Computed values

Compound, System, Method, Remark, Log10 of the prefactor of the reaction from the adsorbed state in s⁻¹ (400 °C), Log10 of the rate constant of the reaction from the adsorbed state in s⁻¹ (400 °C)
amorphous SiO2 with 4.1 OH per nm², "reaction [C2H3O2]* + MoOCl4 → Cl* + [C2H3O2]MoOCl3 at a full inhibitor layer of acetic acid (bound by AcOH + OH* → C2H3O2* + H2O; 3.4 per nm²), less one molecule per cell,, 1.45 nm² cell, gas at 10 Pa", transition-state theory on r2SCAN+rVV10, "not checked against measurements; from a constrained structure, not a true saddle; one patch of a glass that a learned potential made; the slab has a lower form; with estimated vibrations", 13.2, -1.7